Calculations on Ti<sub>2</sub>N in P-3m1, No. 164 (+2.4% shear strain between [11-20] and [1-100]) with PBEsol yield a frequency of the lowest Γ-point optical mode (negative values denote imaginary frequencies) of 192.7 1/cm.